ωB97M-V//r²SCAN+rVV10 gives the etch step SOCl2(g) → Cl (on 1 Hf) + SOCl (on 1 Hf and 1 O) (SOCl2 breaking its S-Cl bond) on amorphous HfO₂ with an unpassivated surface (1.19 nm² surface cell) (remark: not checked against measurements; one patch of a glass that a learned potential made) an energy barrier from the adsorbed state of 0.45 eV, an ETS − E_separated reactants of -0.99 eV and an Ea,rev of 2.16 eV.
HSE06//r²SCAN+rVV10 predicts that the removal of one surface atom as CO2(g) on clean C(100)-(2×1) surface of diamond, with symmetric dimers, after uptake of 23.7 O atoms/nm² (1.01 nm² surface cell) (remark: not checked against measurements; a rebuilt layer, which a real surface needn't reach; an upper bound; r2SCAN+rVV10's magnetism here may be an artefact) has a ΔE_rem (minimum over sites found, any ligands supplied by the surface) of 0.82 eV.
r²SCAN+rVV10 predicts that Hf₀.₅Zr₀.₅O₂ in the tetragonal P42/nmc structure with Gd replacing 6.25% of the cations, charge-balanced by vacancies on 1.56% of the O sites (epitaxially strained to the (001) plane of the polar phase at +1% biaxial strain, in its own lowest-energy orientation, single Hf₁₅Zr₁₅Gd₂O₆₃ SQS) (remark: not checked against measurements; the tetragonal cell is distorted, and is tetragonal only on average) has a mean high-frequency relative permittivity of 4.80.
scalar-relativistic MP2 predicts that an isolated pair of neutral S and Pb atoms (lowest electronic state found, head-on collision, by centre-of-mass energy) (remark: not checked against measurements; lacks spin-orbit coupling, which matters here) has a minimum interatomic separation R_min in a collision at 1 eV of 1.765 angstrom, a minimum interatomic separation R_min in a collision at 3 eV of 1.709 angstrom, a minimum interatomic separation R_min in a collision at 10 eV of 1.577 angstrom, a minimum interatomic separation R_min in a collision at 30 eV of 1.377 angstrom and a minimum interatomic separation R_min in a collision at 100 eV of 1.101 angstrom.
PBEsol ΔSCF on r²SCAN+rVV10 geometries predicts that a surface Ga atom (bonded to 4 O, and to N of the adsorbate; 0.7 Å below the adsorbate-free surface's top heavy atom) beside intact adsorbed HfCp(NMe2)3 on a-InGaZnO₄ (6.9 OH/nm²) (surface coverage 0.86 nm⁻²) (remark: its lab check passed, but had no case like this; one small patch, and a learned potential made the glass; the surface is metastable, as it has a lower form) has a Ga 2p3/2 core-level shift with respect to the substrate line of 0.06 eV.
DFT-PBEsol gives ZrO₂:Al,Y (antipolar Pbca, Al = 6.25% of cations, Y = 6.25% of cations, compensating V_O = 3.12% of O sites) (fully relaxed Zr₂₈Al₂Y₂O₆₂ supercell, one special quasi-random structure) (remark: not checked against measurements; a more distorted form of the stress-free polar phase is lower) a total energy relative to the ferroelectric orthorhombic phase (Pca21) of -17.4 meV per formula unit.
RPBE//r²SCAN+rVV10 predicts that the reaction O-Hf(NEtMe)3* + AcOH → O-Hf(NEtMe)2(OAc)* + HNEtMe (co-reactant's ligand exchange; following O-H* + Hf(NEtMe)4 → O-Hf(NEtMe)3* + HNEtMe; the grafted Hf is bonded to one O and one OH of the surface) on α-cristobalite SiO₂(101) with 4.9 single Si-OH groups per nm² (1.63 nm² surface cell) (remark: r2SCAN+rVV10 missed its lab check on barriers; a higher saddle may lie on the way; other bonds change too; the saddle may be that of another motion) has an energy barrier of the reverse surface reaction, from adsorbed products of 1.15 eV.
rev-vdW-DF2 gives c-[C(CHCH)CHCHCHCH]* + O* → c-[C(CHC)CHCHCHCH]* + OH* on Ir(111) (remark: not checked against measurements) an energy change of the surface reaction, each species adsorbed on its own of 0.31 eV.